| crystal | system | theory | remark | result |
|---|---|---|---|---|
| clean Ru(0001) surface | methoxo(methyl)bis(methylcyclopentadienyl)hafnium adsorbed on a full inhibitor layer of acetic acid (bound by AcOH → C2H3O2* + ½ H2; 7.6 per nm²), lateral cell area: 1.57 nm² | r2SCAN+rVV10 | - | shortest distance from the molecule's H to an inhibitor's H 2.20 Å; height of the precursor's Hf above the undisturbed layer's top heavy atom 4.2 Å; net Bader charge of the adsorbed molecule 0.00 e |
| InAs | Ba substitutional on In (Ba(In)) | HSE | this method missed its lab check | highest stable charge 1 e; lowest stable charge 0.00 e |
| titanium-doped ZrO₂ in the polar Pca2_1 phase, Ti on 6.25% of cation sites | film orientation (111), 0% biaxial strain, Zr₃₀Ti₂O₆₄ simulation cell, one quasi-random structure | r2SCAN+rVV10 | - | volume per cation site 33.59 Å³; mean polar displacement of the anions from their fluorite sites 0.281 Å; mean in-plane stress (positive if tensile) -0.3 GPa |
| B4-type AlN with 33.3% of its cation sites occupied by Sc, columnar dopant ordering along the c axis | unstrained Al₃₂Sc₁₆N₄₈ supercell | GGA-PBEsol | - | lattice constant a 3.265 Å; lattice constant c 4.992 Å |